Calculated properties

[HSE06] scandium-doped wurtzite GaN (33.3% of cation sites), fully relaxed, single Ga₃₂Sc₁₆N₄₈ SQS: lattice constant a = 3.304 Å, lattice constant c = 5.202 Å
[PBE0-D3(BJ)//ωB97X-D3(BJ)] pre-reactive complex for the oxidative addition reaction RhCl(CO)₂ + H₂O → RhH(OH)Cl(CO)₂ in the gas phase, spin multiplicity 1 (remark: not checked against measurements): enthalpy at 298 K relative to the separated reactants = -103.4 kJ/mol
[PBEsol (partly with r2SCAN force constants) + T-matrix and Boltzmann transport] wurtzite AlN (P6₃mc), Al-site Sr, net charge -1 per defect, number density 1 x 10^20/cm^3, scattering by free charge carriers excluded (remark: the same calculation in r2SCAN missed its lab check on dopants that give free carriers; the defect's scattering is probably a little low): mean phonon-defect scattering rate (2 THz) = 7.2 ns⁻¹, mean phonon-defect scattering rate (3 THz) = 600 ns⁻¹, mean phonon-defect scattering rate (4 THz) = 140 ns⁻¹, mean phonon-defect scattering rate (6 THz) = 100 ns⁻¹, mean phonon-defect scattering rate (8 THz) = 120 ns⁻¹, mean phonon-defect scattering rate (12 THz) = 100 ns⁻¹
[r²SCAN] Cu-doped Σ5 (210)[001] symmetric tilt grain boundary in fcc Al, interstitial solute, 5.61×10¹⁴ atoms/cm²: shortest Cu-Al distance = 2.46 Å, expansion normal to the boundary, relative to the clean one = 0.43 Å
[ωB97X-D3(BJ)] gaseous SnOBr⁻, singlet, anion of: bromooxotin: harmonic wavenumber (mode 1 of 3 in ascending order) = 134 cm-1, harmonic wavenumber (mode 2 of 3 in ascending order) = 186 cm-1, harmonic wavenumber (mode 3 of 3 in ascending order) = 813 cm-1
[rev-vdW-DF2//r2SCAN+rVV10] Si(100)(2×1) with two H atoms per dimer (one on each Si), etch step F2(g) → F (on a further Si) + F (on the site's own Sn and its neighbour Si), with the surface's Sn-Si parted (the first reaction of F2 near the Sn-Si back bond of (*Si)2(*SiH)SnH; Sn in place of the reacting Si atom), A_cell = 1.18 nm² (remark: not checked against measurements): reaction energy (from the separated reactants to the product) = -5.89 eV
[r2SCAN on r2SCAN+rVV10 geometries] amorphous Si3N4 with 4.3 NH2 and 4.3 NH per nm², C atom (in C4F5; bonded to 2 F and C) of reacted hexafluorobutadiene (split into C4F5 (on N) and F (on Si)), coverage 0.86 per nm² (remark: one small patch, and a learned potential made the glass; the surface is metastable, as it has a lower form; other products may be lower; less sure, as electrons probably drifted into a level that the hole pulls down): Bader charge of C (with the core hole, counting its charge) = 0.24 e, adsorbate's gain of Bader electrons with the core hole (which overstates the charge transfer) = 0.20
[transition-state theory on PBE0-D3(BJ)] gas-phase reaction Ti(OiPr)4 → Ti(OH)(OiPr)3 + propene (remark: not checked against measurements): log10 of the high-pressure rate constant in s⁻¹ (200 °C) = -13.4, log10 of the high-pressure rate constant in s⁻¹ (300 °C) = -8.6, log10 of the high-pressure rate constant in s⁻¹ (400 °C) = -5.2